First-principles data

Calculations on ordered Sc0.25Al0.75N (P-43m) with SCAN yield a theoretical E_gap of 3.7 eV.
Calculations on LuLaSb2 (P4/mmm) with HSE06 yield a theoretical E_gap of 0.0 eV.
Calculations on Al3CuRh (I4mm) with PET-OMat-S (machine-learned potential) yield a wavenumber of the lowest-lying optical phonon at the Brillouin zone centre (negative if imaginary) of 118.5 cm^-1.
Calculations on TaCrSr2O6 (P4/mbm) with LDA+U (remark: not the ground state; doubtful: it includes the strain energy of another functional's geometry) yield a total-energy difference E − E(ordered I4/m) of 35.32 meV atom⁻¹.